Simulation summary

- In2O3 (space group Ia-3) with 4.17% of the O atoms replaced by Se (1.9×10²¹ cm⁻³), periodic array of neutral dopants, at the undoped r2SCAN lattice, no spin-orbit coupling: HSE06 on r2SCAN geometries (remark: not checked against measurements) computed mean energy of the second-lowest Se p level in the gap (above the valence band edge) 0.89 eV, computed bottom of the second-lowest Se p level in the gap (above the valence band edge) 0.88 eV, computed top of the second-lowest Se p level in the gap (above the valence band edge) 0.90 eV, filling of the second-lowest Se p level in the gap 100 %, share on Se of the second-lowest Se p level in the gap 34 %